When magnesium hexafluorostannate (space group Fm-3m, No. 225) is calculated with GGA-PBEsol (remark: doubtful), the hole effective mass (harmonic mean over directions) is 2.785 m0.